Calculated properties

With optB88-vdW//rev-vdW-DF2, we obtain for the reaction Ru(cymene)(chd)* → Ru(cyclo[CH2CHCHCHCHCH])(cymene)* + H* on Ru(0001) precovered with 5.7 CO per nm² (1.59 nm² cell, chd: 1,3-cyclohexadiene, cymene: p-cymene) (remark: the same calculation in rev-vdW-DF2 missed its lab check on clean surfaces' barriers; any barrier to entering the layer is left out) an energy of the activated complex relative to the reactant in the gas phase of -1.30 eV.